First-principles data

- Pb3SnSeTe2S in Pmm2, -0.8% biaxial strain in the (001) plane: PET-OMAD-S (machine-learned potential) elastic strain energy 1.031 meV atom⁻¹, avg. in-plane stress (+ = tension) -0.693 GPa
- W2CoAl3 in R-3m, rhombohedral, ε_biax = -3% in the (0001) plane: PET-OMAD-S (machine-learned potential) elastic strain energy 31.98 meV atom⁻¹, avg. in-plane stress (+ = tension) -13.31 GPa
- MgHf2Ni9 in P4/mmm, tetragonal, +2.4% equibiaxial strain in (001), other strain components zero: DFT (r2SCAN) (remark: doubtful) elastic strain energy 16.14 meV atom⁻¹
- C3H9ClSi in P21/m, monoclinic, ε_biax = +2% in the (100) plane: rVV10 elastic strain energy 0.451 meV atom⁻¹, avg. in-plane stress (+ = tension) 0.318 GPa